thermal ALD of Rh on Rh(111) from RhH(PF3)4, then CH3CH(CH3)OH, doses: 10 Pa for 2 s then 100 Pa for 10 s, with 5 s purges by a mean-field microkinetic model on optB88-vdW//rev-vdW-DF2 (worse than guessing on published processes) (remark: this model missed its lab check; no growth of Rh, with solid C favoured; that may be false, as this functional puts deposition too far uphill; the precursor alone deposits more if its residues can form a compound; not yet steady) => net Rh growth per cycle (200 °C) 0.042 atoms/nm²